According to PET-OMat-S (machine-learned potential), cubic lanthanum aluminium oxide (Pm$\bar{3}$m) ((001) biaxial strain, ε = +1%) has an energy relative to the unstrained cell of 2.317 meV/atom and a mean in-plane stress, positive in tension of 3.328 GPa.
At the DFT-LDA level, SbTaBi$_{2}$I$_{2}$ (P$\bar{6}$m2) (remark: doubtful: it includes the strain energy of another functional's geometry) shows an energy of formation of 0.09 eV per atom.